- PdPtCo2O4 (C2/m): GGA-PBEsol cell volume per atom 10 A^3/atom
- IrWO5 (Amm2), +0.8% biaxial strain in the (001) plane: GGA-PBEsol cell volume per atom 13 A^3/atom
- CoNiPt2 (#156), +3% biaxial strain in the (0001) plane: WC net spin moment 0.8 μB/atom
- GeRuSi (F-43m): SevenNet-l3i5 (machine-learned potential) (remark: without LO-TO splitting) highest optical phonon frequency at Γ 272 1/cm
- PbMgS2 (R3m): PBEsol+U direction-averaged hole mass mh (harmonic mean) 0.746 m_0
- AlMo6Pt (#200): r2SCAN meta-GGA (remark: doubtful) electronic DOS in a window of about ±0.2 eV centered on the Fermi energy 0.561 states/eV per atom
- Be12Co (#139), -1.5% biaxial strain in the (001) plane, other dimensions held: r2SCAN meta-GGA electronic DOS in a window of about ±0.4 eV centered on the Fermi energy 0.155 states/eV per atom
- ordered CaSn0.5Ge0.5F4 (#99), at 4 GPa: GW (G₀W₀@PBEsol) calculated band gap 5.4 eV
- C4Nb3Zr (#166), +1% biaxial strain in the (0001) plane: GGA-PBEsol strain along the (0001) plane normal -0.698 %
- BSi2Ta6 (#189): SevenNet-l3i5 (machine-learned potential) enthalpy of formation -0.6 eV atom⁻¹
- γ-titanium monoaluminide (#123), -1% uniaxial strain along [100]: GGA-PBE cell volume per atom 16 A^3/atom
- cubic niobium(III) nitride: GGA-PBE electronic DOS in a window of about ±0.2 eV centered on the Fermi energy 0.456 states/eV per atom, average band velocity magnitude at EF 8.639 10⁵ m/s, relative energy E_rel vs. the WC-type polymorph 174.3 meV/atom
- ordered K0.5Na0.5BiHf2O6 (#25), -0.5% biaxial strain in the (100) plane: SevenNet-l3i5 (machine-learned potential) cell volume per atom 14 A^3/atom
- hcp aluminium, -2.4% biaxial strain in the (0001) plane: SCAN electronic DOS in a window of about ±0.2 eV centered on the Fermi energy 0.395 states/eV per atom, average of the two in-plane principal stresses (tension taken as positive) -2.470 GPa
- bismuth(III) iodide, 2D sheet: WC calculated band gap 2.5 eV
- GaSbSe2Te, 2D sheet, +4.5% biaxial strain in its plane: rSCAN strain-induced change in total energy 31.61 meV/atom, average in-plane stress σ2D (+ tensile, − compressive) 3.722 N/m